Computed values

Within harmonic transition-state theory on rev-vdW-DF2, H₂O₂(a) → OOH(a) + H(a) on the W(110) facet (remark: this method missed its lab check on barriers; probably too high; only an estimate, as no saddle converged; a reactant or product has no intact minimum) is found to have a log10 of the backward rate constant in s⁻¹ (300 °C, per site at unit coverages) of 11.1. Within harmonic transition-state theory on r²SCAN+rVV10//rev-vdW-DF2, the reaction Al(acac)I* → Al(acac)* + I* on Al/Rh-terminated RhAl(110) (acac: acetylacetonate) (remark: the same calculation in rev-vdW-DF2 missed its lab check on barriers; an earlier saddle may be higher) is found to have a log10 of the backward rate constant in s⁻¹ (300 °C, per site at unit coverages) of 9.5. Within harmonic transition-state theory on rev-vdW-DF2, breakdown of MoO₂(C₂H₅)I already adsorbed on molybdenum (110) into MoO₂I* and C₂H₅* (remark: this method missed its lab check on barriers; a bond is so stretched that an adsorbate may be little more than its pieces) is found to have a log10 of the backward rate constant in s⁻¹ (300 °C, per site at unit coverages) of 4.5. the reaction TiI4* + SiCl3* → TiI3* + SiCl3I* on Si-terminated C49-TiSi2(021) (axes a < c < b) was studied in harmonic transition-state theory on optB88-vdW//rev-vdW-DF2 (remark: the same calculation in rev-vdW-DF2 missed its lab check on barriers; close to its periodic image, so may depend on the cell's size; further bonds break past the saddle), where its log10 of the backward rate constant in s⁻¹ (300 °C, per site at unit coverages) equals 11.4. the MoO₂(NH₃)Cl(ad) → MoO₂(HCl)(NH₂)(ad) step on the Mo/N termination of β-Mo₂N(001) was studied in harmonic transition-state theory on r²SCAN+rVV10//rev-vdW-DF2 (remark: the same calculation in rev-vdW-DF2 missed its lab check on barriers; a bond is so stretched that an adsorbate may be little more than its pieces; only an estimate, as no saddle converged), where its log10 of the backward rate constant in s⁻¹ (300 °C) equals 11.9. the surface reaction Al(CH₃)₃* + RuF₅* ⟶ Al(CH₃)₃F* + RuF₄* on the Al-terminated RuAl(100) slab was studied in harmonic transition-state theory on RPBE//rev-vdW-DF2 (remark: DFT didn't follow the whole path), where its log10 of the backward rate constant in s⁻¹ (300 °C, per site at unit coverages) equals -3.2. Within harmonic transition-state theory on r²SCAN+rVV10//rev-vdW-DF2, the reaction RhO(Cp)* → RhO* + (Cp)* on Rh(211) (remark: the same calculation in rev-vdW-DF2 missed its lab check on barriers; the saddle has no imaginary mode on a rigid slab; the slab's lower magnetic state isn't used) is found to have a log10 of the backward rate constant in s⁻¹ (300 °C, per site at unit coverages) of 9.8. BC* dissociation into B* and C* on the Al-terminated Al₃Ti(110) surface was studied in harmonic transition-state theory on optB88-vdW//rev-vdW-DF2 (remark: the same calculation in rev-vdW-DF2 missed its lab check on barriers; the surface itself rearranges; the saddle has no imaginary mode on a rigid slab), where its log10 of the backward rate constant in s⁻¹ (300 °C, per site at unit coverages) equals 10.0. scission of surface-bound CH₃C into surface-bound CH₃ and a carbon adatom on the Al/Sc termination of Al₃Sc(111) was studied in harmonic transition-state theory on r²SCAN+rVV10//rev-vdW-DF2 (remark: the same calculation in rev-vdW-DF2 missed its lab check on barriers; an adsorbed atom has sunk below the surface), where its log10 of the backward rate constant in s⁻¹ (300 °C, per site at unit coverages) equals -5.5. Within harmonic transition-state theory on RPBE//rev-vdW-DF2, SiClI₃_ads → SiClI₂_ads + I_ads on silicon-terminated CoSi₂(111) is found to have a log10 of the backward rate constant in s⁻¹ (300 °C, per site at unit coverages) of -0.1 and a log10 of the reaction probability per collision from the gas (300 °C) of -11.8. SiN(CH₃)₂ + H → HN(CH₃)₂ + Si (all species adsorbed on Ni-terminated δ-Ni₂Si(100), indexed with b < a < c) was studied in harmonic transition-state theory on rev-vdW-DF2 (remark: this method missed its lab check on barriers; the surface itself rearranges), where its log10 of the backward rate constant in s⁻¹ (300 °C, per site at unit coverages) equals -1.5. Within harmonic transition-state theory on optB88-vdW//rev-vdW-DF2, the reaction AlH2(Me-amd)* → AlH(Me-amd)* + H* on Al/Co-terminated CoAl(110) (Me-amd: N,N'-dimethylacetamidinate) (remark: the same calculation in rev-vdW-DF2 missed its lab check on barriers) is found to have a log10 of the backward rate constant in s⁻¹ (300 °C, per site at unit coverages) of 12.0 and a log10 of the reaction probability per collision from the gas (300 °C) of 0.0. Al(CH₃CH(CH₂)CH₃)2 + TiCl₄ → Al(CH₃CH(CH₂)CH₃)2Cl + TiCl₃ (all species adsorbed, γ-TiAl(110), Al termination) was studied in harmonic transition-state theory on optB88-vdW//rev-vdW-DF2 (remark: the same calculation in rev-vdW-DF2 missed its lab check on barriers; the program warned about an electronic state), where its log10 of the backward rate constant in s⁻¹ (300 °C, per site at unit coverages) equals 11.6. Mo(CO)₆* → Mo(CO)₅* + CO* on the Si-terminated (10-11) surface of hexagonal MoSi₂ was studied in harmonic transition-state theory on RPBE//rev-vdW-DF2 (remark: the surface itself rearranges), where its log10 of the backward rate constant in s⁻¹ (300 °C, per site at unit coverages) equals 5.4. Within harmonic transition-state theory on optB88-vdW//rev-vdW-DF2, the reaction NbH2(Cp)* → NbH(Cp)* + H* on Si-terminated NbSi2(10-12) (remark: the same calculation in rev-vdW-DF2 missed its lab check on barriers) is found to have a log10 of the backward rate constant in s⁻¹ (300 °C, per site at unit coverages) of 9.5. SiClI₂* dissociation to SiI₂* + Cl* on Si-terminated RhSi(011), a MnP-type structure indexed with b < a < c was studied in harmonic transition-state theory on optB88-vdW//rev-vdW-DF2 (remark: the same calculation in rev-vdW-DF2 missed its lab check on barriers; a reactant or product has no intact minimum), where its log10 of the backward rate constant in s⁻¹ (300 °C, per site at unit coverages) equals 5.7.